Simulation summary

| compound | system | theory | remark | activation energy in the easiest direction minus the bulk value [eV] | difference between grain-boundary and bulk activation energies plus segregation energy (lowest-barrier direction) [eV] |
|---|---|---|---|---|---|
| diffusion of Si along the Cu(111)–β-Si3N4(0001) coincidence boundary | near-coincidence 9:1 cell, rotated through 0°, Si3N4 layer under -0.3% and -0.3% in-plane strain | r²SCAN | this method missed its lab check; an idealized interface; may depend on the cell's width | 0.02 | -0.26 |
| O diffusion along the coincidence interface of Mo(110) with TiN(001) | near-coincidence 12:10 cell, rotated through 26.2°, TiN layer under -1.9% and -4.1% in-plane strain | r²SCAN | this method missed its lab check; an idealized interface; the path in the bulk is nearly flat, and its top is unsure | 1.25 | -1.47 |
| Cl diffusion along the Σ9 (114)[1-10] symmetric tilt grain boundary in fcc Cu | - | r²SCAN | this method missed its lab check; may depend on the cell's width | -0.40 | -0.96 |
| Mg diffusion along the Σ19 (331)[1-10] symmetric tilt grain boundary in fcc Al | - | PBEsol | the same calculation in r2SCAN missed its lab check; may depend on the cell's width | -0.34 | -0.56 |